First-principles data

| crystal | case | method | remark | result |
|---|---|---|---|---|
| amorphous In-Ga-Zn-O (In:Ga:Zn = 3:1:1) | Ga atom (bonded to 4 O; 2.57 Å from the defect) at interstitial H (charge +1; as a hydroxyl; nearest metals In at 2.5 Å, Ga at 2.6 Å, In at 2.7 Å, In at 2.7 Å and In at 2.8 Å) | DFT (r2SCAN) | such values missed their lab check; a learned potential made the glass | nuclear quadrupole coupling constant C_Q of ⁷¹Ga -12.1 MHz; quadrupolar asymmetry 0.33 |
| amorphous InGaZnO4 of low density (5.53 g/cm³) | Ga atom (bonded to 4 O at 1.83 to 1.88 Å), defect-free, quenched sample 4 | HSE06 on r2SCAN geometries | such values missed their lab check; a learned potential made the glass | nuclear quadrupole coupling constant C_Q of ⁷¹Ga 10.3 MHz |
| amorphous In-Ga-Zn oxide (In:Ga:Zn = 1:1:4) | Ga atom (bonded to 5 O at 1.84 to 2.01 Å), defect-free, quenched sample 2 | DFT (r2SCAN) | such values missed their lab check; a learned potential made the glass | nuclear quadrupole coupling constant C_Q of ⁷¹Ga 18.3 MHz; quadrupolar asymmetry 0.39 |
| amorphous In-Ga-Zn-O (In:Ga:Zn = 1:2:1) | Ga atom (bonded to 4 O and 1 H; to 5 O without the defect; 1.79 Å from the defect) at interstitial H (charge -1; as H on metal; nearest metals Zn at 1.6 Å, Ga at 1.8 Å, In at 3.1 Å, Ga at 3.2 Å and Ga at 3.2 Å) | LAK on r2SCAN geometries | such values missed their lab check; a learned potential made the glass; usually not the lowest form at this charge | nuclear quadrupole coupling constant C_Q of ⁷¹Ga -19.7 MHz |
| amorphous In-Ga-Zn-O (In:Ga:Zn = 1:4:1) | Ga atom (bonded to 4 O at 1.83 to 1.87 Å) (the highest in coupling of 4 such), pristine structure from quench run 1 | r2SCAN with semicore states | such values missed their lab check; a learned potential made the glass | nuclear quadrupole coupling constant C_Q of ⁷¹Ga 21.7 MHz |
| amorphous In-Ga-Zn-O (In:Ga:Zn = 1:3:2) | Ga atom (with a share of the trapped electrons; neighbours O at 1.88, 1.89 and 1.95 Å; nearest metal Ga at 2.57 Å; 1.76 Å from the defect) at an O vacancy (charge 0; the missing O was bonded to 2 Ga and 1 Zn; nearest metals Ga at 1.5 Å, Ga at 1.8 Å, Zn at 2.7 Å, Ga at 3.4 Å and Zn at 3.5 Å) | HSE06 on r2SCAN geometries | such values missed their lab check; a learned potential made the glass | nuclear quadrupole coupling constant C_Q of ⁷¹Ga -21.8 MHz; quadrupolar asymmetry 0.73 |
| a-In-Ga-O (cation ratio In:Ga = 1:1) | Ga atom (bonded to 4 O; 3.90 Å from the defect) at an O vacancy holding two H (charge 0; as two H on metals; the missing O was bonded to 2 In and 1 Ga; nearest metals Ga at 1.9 Å, In at 2.1 Å, In at 2.2 Å, Ga at 3.6 Å and In at 3.7 Å) | LAK on r2SCAN geometries | such values missed their lab check; a learned potential made the glass | nuclear quadrupole coupling constant C_Q of ⁷¹Ga 25.6 MHz |
| amorphous In-Ga-Zn-O (In:Ga:Zn = 1:1:2) | Ga atom (bonded to 4 O; 3.69 Å from the defect) at an O vacancy (charge +2; the missing O was bonded to 1 In, 1 Ga and 2 Zn; nearest metals Zn at 2.4 Å, In at 2.4 Å, Zn at 2.6 Å, Ga at 2.8 Å and Ga at 3.6 Å) | DFT (r2SCAN) | such values missed their lab check; a learned potential made the glass; includes a lasting rearrangement of the glass | nuclear quadrupole coupling constant C_Q of ⁷¹Ga -21.2 MHz; quadrupolar asymmetry 0.77 |
| amorphous Ga-Zn oxide (Ga:Zn = 1:2) | Ga atom (bonded to 4 O; 3.76 Å from the defect) at an O vacancy holding one H (charge -1; as H on metal; the missing O was bonded to 2 Ga and 1 Zn; nearest metals Ga at 1.6 Å, Ga at 1.7 Å, Zn at 2.1 Å, Zn at 2.6 Å and Zn at 3.5 Å) | HSE06 on r2SCAN geometries | such values missed their lab check; a learned potential made the glass; metals trap two of the electrons, and in HSE06 such forms are almost never as stable as charge +1; the sign means little, as η is near 1 | nuclear quadrupole coupling constant C_Q of ⁷¹Ga 17.4 MHz |
| amorphous In-Ga-Zn-O (In:Ga:Zn = 2:3:1) | Ga atom (neighbours O at 1.81 and 1.89 Å; H at 1.58 and 1.62 Å; nearest metal Ga at 3.03 Å; 1.58 Å from the defect) at an O vacancy holding two H (charge 0; as two H on metals; the missing O was bonded to 2 In, 1 Ga and 1 Zn; nearest metals In at 1.8 Å, Ga at 2.1 Å, Zn at 2.4 Å, In at 2.4 Å and In at 3.4 Å) | HSE06 on r2SCAN geometries | such values missed their lab check; a learned potential made the glass | nuclear quadrupole coupling constant C_Q of ⁷¹Ga 16.6 MHz; quadrupolar asymmetry 0.39 |
| amorphous In-Ga-Zn-O (In:Ga:Zn = 2:2:1) | Ga atom (bonded to 5 O; 3.84 Å from the defect) at interstitial H (charge -1; as H on metal; nearest metals Ga at 1.8 Å, Zn at 1.9 Å, In at 2.0 Å, Ga at 3.3 Å and Zn at 3.7 Å) | LAK on r2SCAN geometries | such values missed their lab check; a learned potential made the glass; usually not the lowest form at this charge | nuclear quadrupole coupling constant C_Q of ⁷¹Ga -16.7 MHz |
| a-In-Ga-O (cation ratio In:Ga = 1:2) | Ga atom (bonded to 4 O; 3.30 Å from the defect) at an O vacancy holding one H (charge +1; as H on metal; the missing O was bonded to 4 Ga; nearest metals Ga at 1.8 Å, Ga at 2.0 Å, Ga at 2.2 Å, Ga at 2.2 Å and Ga at 3.3 Å) | LAK on r2SCAN geometries | such values missed their lab check; a learned potential made the glass | nuclear quadrupole coupling constant C_Q of ⁷¹Ga -20.1 MHz |
| a-Ga-Zn-O (cation ratio Ga:Zn = 1:1) | Ga atom (bonded to 4 O; 3.11 Å from the defect) at an O vacancy holding one H (charge +1; as H on metal; the missing O was bonded to 2 Ga and 1 Zn; nearest metals Zn at 1.9 Å, Ga at 2.1 Å, Ga at 2.2 Å, Ga at 3.2 Å and Zn at 3.2 Å) | LAK on r2SCAN geometries | such values missed their lab check; a learned potential made the glass | nuclear quadrupole coupling constant C_Q of ⁷¹Ga 18.1 MHz |
| amorphous Ga2O3 (a-Ga2O3) | Ga atom (bonded to 4 O; 3.09 Å from the defect) at an O vacancy holding one H (charge +1; as H on metal; the missing O was bonded to 3 Ga; nearest metals Ga at 1.8 Å, Ga at 1.8 Å, Ga at 2.6 Å, Ga at 3.1 Å and Ga at 3.4 Å) | DFT (r2SCAN) | such values missed their lab check; a learned potential made the glass | nuclear quadrupole coupling constant C_Q of ⁷¹Ga -13.1 MHz; quadrupolar asymmetry 0.57 |
| a-In-Ga-O (cation ratio In:Ga = 1:5) | Ga atom (bonded to 5 O; to 6 O without the defect; 2.28 Å from the defect) at an O vacancy holding one H (charge +1; as H on metal; the missing O was bonded to 3 Ga; nearest metals Ga at 1.8 Å, Ga at 2.2 Å, Ga at 2.3 Å, Ga at 2.8 Å and Ga at 3.4 Å) | HSE06 on r2SCAN geometries | such values missed their lab check; a learned potential made the glass | nuclear quadrupole coupling constant C_Q of ⁷¹Ga -21.2 MHz |
| amorphous In-Ga-Zn-O (In:Ga:Zn = 4:2:3) | Ga atom (bonded to 4 O; to 5 O without the defect; 3.07 Å from the defect) at interstitial H (charge -1; as H on metal; nearest metals In at 1.7 Å, In at 2.1 Å, Zn at 2.9 Å, Ga at 3.0 Å and In at 3.1 Å) | HSE06 on r2SCAN geometries | such values missed their lab check; a learned potential made the glass; usually not the lowest form at this charge | nuclear quadrupole coupling constant C_Q of ⁷¹Ga -19.9 MHz |
| amorphous In-Ga-Zn-O (In:Ga:Zn = 3:1:2) | Ga atom (bonded to 4 O at 1.84 to 1.88 Å) (the higher in coupling of 2 such), pristine structure from quench run 4 | LAK on r2SCAN geometries | such values missed their lab check; a learned potential made the glass | nuclear quadrupole coupling constant C_Q of ⁷¹Ga 9.8 MHz |
| a-In-Ga-O (cation ratio In:Ga = 3:1) | Ga atom (bonded to 4 O; to 5 O without the defect; 3.23 Å from the defect) at an O vacancy (charge +2; the missing O was bonded to 4 In; nearest metals In at 2.0 Å, In at 2.2 Å, In at 2.3 Å, In at 3.0 Å and Ga at 3.2 Å) | DFT (r2SCAN) | such values missed their lab check; a learned potential made the glass | nuclear quadrupole coupling constant C_Q of ⁷¹Ga -14.4 MHz; quadrupolar asymmetry 0.48 |
| a-Ga-Zn-O (cation ratio Ga:Zn = 2:1) | Ga atom (bonded to 4 O at 1.79 to 1.88 Å), pristine structure from quench run 2 | r2SCAN with semicore states | such values missed their lab check; a learned potential made the glass | nuclear quadrupole coupling constant C_Q of ⁷¹Ga 20.8 MHz |
| a-In-Ga-O (cation ratio In:Ga = 2:1) | Ga atom (bonded to 4 O; 3.94 Å from the defect) at an O vacancy holding two H (charge +2; as one H on metal and a hydroxyl; the missing O was bonded to 3 In and 1 Ga; nearest metals In at 2.1 Å, Ga at 2.1 Å, In at 2.4 Å, In at 2.6 Å and In at 3.3 Å) | HSE06 on r2SCAN geometries | such values missed their lab check; a learned potential made the glass | nuclear quadrupole coupling constant C_Q of ⁷¹Ga 17.2 MHz |
| a-Ga-Zn-O (cation ratio Ga:Zn = 5:1) | Ga atom (bonded to 5 O at 1.89 to 1.97 Å) (the lower in coupling of 2 such), pristine structure from quench run 1 | LAK on r2SCAN geometries | such values missed their lab check; a learned potential made the glass | nuclear quadrupole coupling constant C_Q of ⁷¹Ga 11.4 MHz |
| amorphous In-Ga-Zn-O (In:Ga:Zn = 2:1:1) | Ga atom (with a share of the trapped electrons; neighbours O at 1.84, 1.98 and 2.01 Å; nearest metal Zn at 2.45 Å; 1.68 Å from the defect) at an O vacancy (charge 0; the missing O was bonded to 1 In, 1 Ga and 1 Zn; nearest metals Zn at 1.5 Å, Ga at 1.7 Å, In at 2.1 Å, Ga at 2.9 Å and Zn at 3.5 Å) | HSE06 on r2SCAN geometries | such values missed their lab check; a learned potential made the glass | nuclear quadrupole coupling constant C_Q of ⁷¹Ga -27.3 MHz; quadrupolar asymmetry 0.48 |
| amorphous In-Ga-Zn-O (In:Ga:Zn = 4:1:1) | Ga atom (bonded to 6 O; 3.25 Å from the defect) at interstitial H (charge -1; as H on metal; nearest metals In at 1.7 Å, In at 2.1 Å, In at 3.1 Å, Ga at 3.2 Å and Ga at 3.4 Å) | DFT (r2SCAN) | such values missed their lab check; a learned potential made the glass; usually not the lowest form at this charge; the sign means little, as η is near 1 | nuclear quadrupole coupling constant C_Q of ⁷¹Ga -11.4 MHz; quadrupolar asymmetry 0.90 |
| amorphous In-Ga-Zn-O (In:Ga:Zn = 3:2:1) | Ga atom (bonded to 6 O; 3.79 Å from the defect) at interstitial H (charge +1; as a hydroxyl; nearest metals In at 2.6 Å, Ga at 2.6 Å, In at 2.8 Å, In at 3.1 Å and In at 3.1 Å) | DFT (r2SCAN) | such values missed their lab check; a learned potential made the glass; includes a lasting rearrangement of the glass | nuclear quadrupole coupling constant C_Q of ⁷¹Ga -12.2 MHz; quadrupolar asymmetry 0.56 |